Calculated properties

## HfO₂, tetragonal, S.G. P42/nmc, cation sites 3.12% Ca and 3.12% W, cell and ions relaxed to zero stress, single Hf₃₀CaWO₆₄ SQS cell
r2SCAN+rVV10 results
Q_Bader(Ca), mean: 1.59 e
Q_Bader(Hf), mean: 2.74 e
Q_Bader(W), mean: 3.10 e
Q_Bader(O), mean: -1.36 e